{"compound": "the aqueous conversion of [Zn(C10H12N2O8)]²⁻ (octahedral, singlet, ligand bound by 2 amine N and 4 carboxyl O) to [Zn(C10H12N2O8)(H2O)]²⁻ (pentagonal bipyramidal, singlet, ligand bound by 2 amine N and 4 carboxyl O)", "system": "balanced by liquid water; ligand, in any protonation state: ethylenediaminetetraacetate", "method": "ωB97M-V/SMD//B3LYP-D4 with 12 explicit outer waters and a learned potential's vibrations", "remark": "not checked against measurements; unsure by about 10 kJ/mol", "standard Gibbs energy change at 25 °C [kJ/mol]": 10.0}